First-principles data

Sr2Pd5Pt5 in Pmmm by r2SCAN => mean Bader charge (Sr) 1.46 e, mean Bader charge (Pd) -0.16 e, mean Bader charge (Pt) -0.42 e